DFT results

## aluminum nitride (AlN), technetium atom occupying an aluminum lattice site (Tc$_{\mathrm{Al}}$), charge +1, spin 1/2, about Cs symmetry, nucleus: Al with 4 N at 1.87 to 1.91 Å, 3.16 Å from the atom with the most spin, mean of 2 alike
HSE06 results
remark: the isotropic part lacks core polarization
principal ²⁷Al hyperfine value (smallest in size): 13.6 MHz
principal ²⁷Al hyperfine value (middle in size): 14.0 MHz
principal ²⁷Al hyperfine value (largest in size): 19.0 MHz